HISS + one-dimensional multiphonon theory with HSE06 coupling gives an interstitial H atom complexed with an interstitial N atom in monoclinic hafnia (total magnetization (μB): 1 for q = -1, 0 for q = -2, metastable minimum for q = -2) (remark: one charge is never the lowest (negative U); the same atoms are lower as another defect; other routes probably dominate; depends on where the coupling is taken; such values missed their lab check badly, and real capture can be far faster) an electron capture cross section by direct multiphonon emission at room temperature for the defect in charge state -1 of 4.6e-21 cm².